Computed values

Formula	Symmetry	System	Functional	Remark	Result
the reaction Al(CH3)2Cl* → Al(CH3)Cl* + CH3* on Mo(321)	-	-	r²SCAN+rVV10//rev-vdW-DF2	the same calculation in rev-vdW-DF2 missed its lab check; a lower path, on which other bonds change too, may exist; it probably has a faster way to split; further bonds break past the saddle	forward barrier Ea,fwd, referenced to the adsorbed reactant 0.29 eV; TS energy vs. gas-phase reactant -2.84 eV
wurtzite AlN	-	vacancy-H pair (v_{N}–H_{i}), in its lowest form at each charge	DD-r²SCAN	not checked against measurements	(0/−1) defect level above the top of the valence band 5.30 eV; dε(0/-1)/dP, referenced to the VBM 7 meV/GPa; pressure coefficient of EC − ε(0/-1) 37 meV/GPa
rocksalt NbC	Fm-3m	r2SCAN structure	r²SCAN + Boltzmann transport with a constant relaxation time	this method missed its lab check on Hall coefficients for a constant mean free path	ordinary low-field Hall coefficient RH at 295 K (negative for electrons) -0.925 ×10⁻¹⁰ m³/C
isolated Mo atom adsorbed at the B-type ledge of Ru(0001) (triangular microfacet geometry)	-	-	transition-state theory on PBEsol	the same calculation in r2SCAN+rVV10 missed its lab check on barriers	rate constant k(25 °C) per path for terrace hops 390 s⁻¹; rate constant k(100 °C) per path for terrace hops 38000 s⁻¹; rate constant k(250 °C) per path for terrace hops 7.1e+06 s⁻¹; rate constant k(400 °C) per path for terrace hops 1.3e+08 s⁻¹
Zr(NMe2)4 adsorbed on amorphous Al2O3 with 7.2 OH per nm²	-	coverage 0.45 per nm², intact	RPBE-D3//r²SCAN+rVV10	not checked against measurements; one small patch, and a learned potential made the glass; the surface is metastable, as it has a lower form; at best metastable, as a reacted form is lower in r2SCAN+rVV10	E_ads (negative for stable adsorption) -1.99 eV
SiCl on Si-terminated tetragonal MoSi2(112) at an initial Si adatom coverage of 7.3 × 10¹⁴ cm⁻²	-	1.24 nm² cell	rev-vdW-DF2	the surface itself rearranges; the layer rearranges into a lower form than its reference; the search may have missed a lower arrangement of the layer	shortest Si-Si bond length at the adsorbate/surface interface 2.32 Å; d(Si–Cl) in the adsorbate 2.08 Å
gas-phase dissociative attachment (e + MgBr(OH) → OH + MgBr⁻)	-	-	B2GP-PLYP-D3(BJ)//ωB97X-D3(BJ)	not checked against measurements	thermodynamic threshold energy at 0 K 3.01 eV
c-Si	-	substitutional Au atom, charge +1, spin 1, about Cs symmetry, nucleus: Si with 4 Si at 2.34 to 2.36 Å, 3.88 Å from the atom with the most spin, mean of 2 alike	HSE06	the ground state is unsure	Voronoi atomic spin population ρ 0.037 electrons; site-projected net spin of s character (PAW sphere) 0.001 electrons; net p-electron spin within the atom's projector augmented-wave sphere 0.012 electrons; atomic d spin population ρd (PAW sphere) 0.003 electrons
cubic CaF2	Fm-3m	Si-on-F substitution	HSE06	-	closest silicon–calcium distance, charge state -2 2.55 Å; displacement of Si from the lattice site in charge state -2 1.05 Å; closest silicon–calcium distance, charge state -3 2.62 Å; displacement of Si from the lattice site in charge state -3 1.06 Å
cyclo[CCHCHCHCH] adsorbed on Ni/Si-terminated NiSi(010) (axes b < a < c)	-	-	rev-vdW-DF2	-	nearest-neighbour C_ads–Si_surf distance 1.91 Å; nearest-neighbour C_ads–Ni_surf distance 2.26 Å; length of the longest C-C bond within the adsorbed species 1.50 Å; d(C–H) in the adsorbate 1.09 Å
hydroxylated (101) face of α-cristobalite SiO2 with 4.9 OH nm⁻² present as single silanols	-	band of the O-H stretch of OH bonded to Si (one mode per cell) at the reacting site after the step O-HfCl3* + H2O → O-HfCl2(OH)* + HCl (earlier: HfCl4 binds at O-H and loses Cl as HCl), 1.6 nm² cell	PBEsol	not checked against measurements; the product may have lower forms	surface-normal component of the infrared intensity per cell 6.6 km/mol
gaseous CH3N(CH3)CCH	-	10 Pa in 100 Pa of N2	unimolecular rate theory on PBE0-D3(BJ)	the same calculation in ωB97M-V missed its lab check on main-group rates; faster routes may be missing	log10 of the upper-bound overall first-order rate of one-step unimolecular decomposition in s⁻¹ at 100 °C -18.1; log10 of the upper-bound overall first-order rate of one-step unimolecular decomposition in s⁻¹ at 200 °C -10.3; log10 of the upper-bound overall first-order rate of one-step unimolecular decomposition in s⁻¹ at 300 °C -5.3; log10 of the upper-bound overall first-order rate of one-step unimolecular decomposition in s⁻¹ at 400 °C -1.9; temperature at which the upper bound on the total single-step unimolecular decomposition rate constant reaches 0.01 s⁻¹ 395 °C
HfO2 in the tetragonal P42/nmc structure with La replacing 6.25% of the cations, charge-balanced by vacancies on 1.56% of the O sites	-	clamped to the polar phase's (001) plane at -2% biaxial strain, in its own lowest orientation, one quasi-random Hf30La2O63 cell	r2SCAN	not checked against measurements; the tetragonal cell is distorted, and is tetragonal only on average	mean optical dielectric constant 4.68
amorphous InGaZnO4 (cooled at 3 K/ps)	-	O atom (bonded to 1 In and 3 Zn; 3.41 Å from the defect) at interstitial H (charge -1; as H on metal; nearest metals Zn at 1.6 Å, Zn at 1.7 Å, Ga at 2.7 Å, In at 2.9 Å and In at 3.3 Å)	HSE06 on r²SCAN geometries	such values missed their lab check; a learned potential made the glass; usually not the lowest form at this charge	C_Q(¹⁷O) -3.40 MHz
zero-bias MIM junction of FE HfO2(001) (Pca2_1) with Ru(0001) on both sides	-	8 cation planes thick, hcp Ru strained to fit the film, abrupt single-domain model, polarization counted from cubic fluorite	r²SCAN+rVV10	the same calculation in HSE06 missed its lab check; the electrode is strained by up to 6.4%	EC − EF at the interface that the polarisation points away from 2.48 eV; Schottky barrier for electrons ΦBn (P toward the contact) 2.70 eV; Schottky barrier for holes ΦBp (P away from the contact) 2.51 eV; hole barrier height for polarization directed toward the interface 2.29 eV
reaction Rh(hfac)(CO)2* + O* → Rh(CO)2* + CF3C(O)2CHC(CF3)O* on Rh(211)	-	hfac: hexafluoroacetylacetonate	r²SCAN+rVV10//rev-vdW-DF2	this method puts whole depositions too far uphill; the slab's lower magnetic state isn't used	ΔE of reaction with adsorbates at infinite separation 0.09 eV